DFT-PBE run on (112̄0) NbMoN₂ surface (P6₃/mmc, #194), 7.3 Å thick film finished: electronic DOS in a window of about ±0.2 eV centered on the Fermi energy = 0.650 states/eV per atom
DFT-r2SCAN run on Co3Se4, (001) film, about 11 Å thick, with S for the outermost Se finished: electronic DOS in a window of about ±0.2 eV centered on the Fermi energy = 0.812 states/eV per atom
DFT-PBE run on TiSb₂, (101)-oriented film, about 11 Å thick, with tin in place of the outermost antimony finished: electronic DOS in a window of about ±0.2 eV centered on the Fermi energy = 0.638 states/eV per atom
DFT-PBEsol run on (112̄0) CdMnTe₂ surface (P3̄m1, #164), 6.2 Å thick film finished: electronic DOS in a window of about ±0.2 eV centered on the Fermi energy = 0.430 states/eV per atom, spin polarization around the Fermi energy = 15.25 %, highest spin moment of any atom = 4.119 μ_B
vdW-DF-C09 run on rutile-type RuO₂ finished: electronic DOS in a window of about ±0.2 eV centered on the Fermi energy = 0.548 states/eV per atom
DFT-r2SCAN run on (0 0 1) rock-salt YBi surface, 18.7 Å thick film finished: electronic DOS in a window of about ±0.2 eV centered on the Fermi energy = 0.089 states/eV per atom
AM05 run on HfTi₂N₃ (P3̄m1, #164) finished: electronic DOS in a window of about ±0.2 eV centered on the Fermi energy = 0.348 states/eV per atom
WC run on (0 1 0) FeB-type LaSi surface, 8.0 Å thick film finished: electronic DOS in a window of about ±0.2 eV centered on the Fermi energy = 0.746 states/eV per atom
DFT-r2SCAN run on (101̄0) TiWGe surface (P6̄2m, #189), 6.1 Å thick film finished: electronic DOS in a window of about ±0.2 eV centered on the Fermi energy = 0.824 states/eV per atom
DFT-r2SCAN run on ordered Ga₀.₅Al₀.₅Sb (Cm, #8) finished: electronic DOS in a window of about ±0.2 eV centered on the Fermi energy = 0.361 states/eV per atom
DFT-PBE run on ZrTiSi2 (Pmc21), (010) surface, 10.4 Å film finished: electronic DOS in a window of about ±0.2 eV centered on the Fermi energy = 0.748 states/eV per atom
DFT-PBEsol run on L10 AuCu (P4/mmm), (110) surface, 16.0 Å film finished: electronic DOS in a window of about ±0.2 eV centered on the Fermi energy = 0.318 states/eV per atom
DFT-PBEsol run on CoNiSi₂, (010)-oriented film, thickness t ≈ 12 Å (ordered-cell indices), Ir substitution at the outermost Co sites finished: electronic DOS in a window of about ±0.2 eV centered on the Fermi energy = 0.434 states/eV per atom
DFT (LDA) run on VMoN2 (P-3m1), (10-10) surface, 7.3 Å film finished: electronic DOS in a window of about ±0.2 eV centered on the Fermi energy = 0.625 states/eV per atom
DFT-PBEsol run on (1 1 0) BaHg surface (Pm3̄m, #221), 8.7 Å thick film finished: electronic DOS in a window of about ±0.2 eV centered on the Fermi energy = 0.882 states/eV per atom
DFT-r2SCAN run on (0 1 0) Ti₂CoCu surface (P2₁/m, #11), 4.5 Å thick film finished: electronic DOS in a window of about ±0.2 eV centered on the Fermi energy = 1.127 states/eV per atom
DFT-r2SCAN run on FeCo2Pt (C2/m), (010) surface, 7.7 Å film finished: electronic DOS in a window of about ±0.2 eV centered on the Fermi energy = 0.872 states/eV per atom, spin polarization around the Fermi energy = -73.33 %, highest spin moment of any atom = 3.148 μ_B
DFT-r2SCAN run on AuIn4 (Ccce), (110) surface, 5.6 Å film (remark: doubtful) finished: electronic DOS in a window of about ±0.2 eV centered on the Fermi energy = 0.469 states/eV per atom
DFT-PBEsol run on (0 0 1) C49-TiSi₂ surface, 8.9 Å thick film finished: electronic DOS in a window of about ±0.2 eV centered on the Fermi energy = 0.360 states/eV per atom
DFT-PBE run on TiMo (Cmmm), (100) surface, 4.8 Å film finished: electronic DOS in a window of about ±0.2 eV centered on the Fermi energy = 1.421 states/eV per atom
DFT-PBE run on (0 0 1) Cu surface (Fm3̄m, #225), 5.4 Å thick film finished: electronic DOS in a window of about ±0.2 eV centered on the Fermi energy = 0.329 states/eV per atom
DFT (LDA) run on Pt₃Se₄Te₂ (P3m1, #156) finished: electronic DOS in a window of about ±0.2 eV centered on the Fermi energy = 0.328 states/eV per atom
DFT (LDA) run on SnCuO₂ (P4mm, #99) finished: electronic DOS in a window of about ±0.2 eV centered on the Fermi energy = 0.427 states/eV per atom, average Fermi velocity = 3.310 10⁵ m/s
DFT-PBE run on Fe2P-type Pt2Ge (P-62m), (10-10) surface, 11.8 Å film finished: electronic DOS in a window of about ±0.2 eV centered on the Fermi energy = 0.311 states/eV per atom